Simulation summary

O-precovered Ru(0001) (0.25 ML, hcp sites, 2×2), surface Ru atom (bonded to 9 Ru, and to N of the adsorbate; 1.2 Å below the adsorbate-free surface's top heavy atom) beside intact adsorbed NH2, coverage 0.99 × 10¹⁴ cm⁻²
functional: r2SCAN ΔSCF on r2SCAN+rVV10 geometries
BE(Ru 3d5/2) relative to the Fermi edge with single-line experimental calibration: 279.75 eV
Ru 3d5/2 relative binding energy (substrate line set to zero): -0.25 eV
initial-state term of ΔE<sub>B</sub>(Ru 3d5/2) relative to the substrate line: -0.20 eV
final-state component of the Ru 3d5/2 CLS (referenced to the substrate line): -0.05 eV

pristine RuAl(110), surface Ru atom (bonded to 6 Al and 4 Ru, and to Si and Cl of the adsorbate; 0.2 Å above the adsorbate-free surface's top heavy atom) beside reacted SiMe3Cl (split into C2H6Si (on Ru), CH3 (on Ru) and Cl (on Al and Ru)), coverage 1.00 × 10¹⁴ cm⁻²
functional: RPBE ΔSCF on r2SCAN+rVV10 geometries
remark: its lab check passed, but had no case like this; its calibration, in a metal, may not carry over; other products may be lower
BE(Ru 3d5/2) relative to the Fermi edge with single-line experimental calibration: 278.98 eV